Calculated properties

According to r2SCAN, CuHg₂GaSe₄ [I4̄, no. 82] (+1.5% shear strain between [110] and [001]) has a mean distance to the nearest neighbour of 2.477 Å, a shortest distance from Ga to its first shell of neighbours of 2.430 Å and a longest distance from Ga to its first shell of neighbours of 2.438 Å.
According to HSE06, NaPSe₂ [R3̄m, no. 166] (on the lattice of NaAsSe2) has a mean distance to the nearest neighbour of 2.751 Å and a mean distance from the P site to its 6 nearest neighbours of 2.644 Å.
At the r2SCAN level, Pt3CuAl2 [P3m1] (+3.6% biaxial strain in the (0001) plane, other dimensions held) shows a mean distance to the nearest neighbour of 2.571 Å, a shortest distance from Cu to its first shell of neighbours of 2.642 Å and a longest distance from Cu to its first shell of neighbours of 2.935 Å.
According to r2SCAN, InGaSSe2 [Cc] (-1.5% biaxial strain in the (010) plane, other dimensions held) has a mean distance to the nearest neighbour of 2.340 Å, a shortest distance from Ga to its first shell of neighbours of 2.208 Å and a longest distance from Ga to its first shell of neighbours of 2.449 Å.
According to PBEsol, GdTeSe₂O [P4/nmm, no. 129] (+3.6% shear strain between [100] and [001]) has a mean distance to the nearest neighbour of 2.516 Å, a shortest distance from O to its first shell of neighbours of 2.293 Å and a longest distance from O to its first shell of neighbours of 2.299 Å.
At the r2SCAN level, TiCo₄Ga [F4̄3m, no. 216] (on the lattice of LuCo4Ga) (remark: doubtful) shows a mean distance to the nearest neighbour of 2.560 Å and a mean distance from the Ti site to its 16 nearest neighbours of 2.879 Å.
At the r2SCAN+D3(BJ) level, Ti₂Nb₂SeS [Imma, no. 74] (+1.12% shear strain between [010] and [001]) shows a mean distance to the nearest neighbour of 2.565 Å, a shortest distance from Nb to its first shell of neighbours of 2.578 Å and a longest distance from Nb to its first shell of neighbours of 3.325 Å.
According to r2SCAN, Co₂HfSi₂ [I4/mmm, no. 139] (+1.2% shear strain between [100] and [001]) has a mean distance to the nearest neighbour of 2.340 Å, a shortest distance from Hf to its first shell of neighbours of 2.850 Å and a longest distance from Hf to its first shell of neighbours of 3.041 Å.
At the PBEsol level, HfCd [P4/nmm, no. 129] (on the lattice of HfAg) shows a mean distance to the nearest neighbour of 2.874 Å and a mean distance from the Cd site to its 14 nearest neighbours of 3.080 Å.
According to r2SCAN, ZrV₂C₂ [Immm, no. 71] (on the lattice of ZrTa2C2) has a mean distance to the nearest neighbour of 2.104 Å and a mean distance from the V site to its 4 nearest neighbours of 2.116 Å.
At the r2SCAN level, SrAlSi₂ [P3̄m1, no. 164] (on the lattice of LaAlSi2) shows a mean distance to the nearest neighbour of 2.636 Å and a mean distance from the Sr site to its 12 nearest neighbours of 3.306 Å.
At the HSE06+D3 level, gamma-gallium monoselenide (+4.5% shear strain between [11-20] and [1-100]) shows a mean distance to the nearest neighbour of 2.443 Å, a shortest distance from Se to its first shell of neighbours of 2.442 Å and a longest distance from Se to its first shell of neighbours of 2.475 Å.